Simulation summary

* monoclinic HgGa2Se3 [P2_1/m]: DFT-HSE06 theoretical minimum direct energy gap 1.90 eV, theoretical energy gap including spin-orbit interaction 1.90 eV
* wurtzite CdS [P63mc], (10-10) surface: DFT-r2SCAN surface energy per unit area 0.42 J m⁻²
* tetragonal NdFe4Al8 [I4/mmm]: DFT-r2SCAN bulk elastic modulus 109 GPa
* orthorhombic dicobalt nitride (Co2N) [Pnnm], (211) surface: DFT-r2SCAN surface energy per unit area 1.35 J m⁻²
* W2Fe3Si [P63/mmc]: DFT-r2SCAN largest local moment 2.44 μ_B, magnetisation μ_0M 1.13 T, modulus of the electron spin polarization P(E_F) 10 %, ferromagnetic stabilization energy relative to the lowest competing magnetic order 16 meV per magnetic atom
* orthorhombic Pd2Au3 [Cmcm]: the RPA on formation and cohesion (on r2SCAN's orbitals) cohesive energy E_coh from ACFDT-RPA 3.49 eV per atom, random-phase-approximation (RPA) formation energy -0.09 eV per atom
* CaCu5-type lanthanum pentanickel(11-21) surface [P6/mmm]: DFT-r2SCAN electron work function 3.73 eV [lab value: LaNi5 (phase not stated): work function 3.47 eV (1200 to 1450 K, thermionic, at maximum emission current, thermionic emission)]
* orthorhombic BaTiOF4 [Pbcm]: DFT-r2SCAN shear modulus G 28 GPa, E-modulus 74 GPa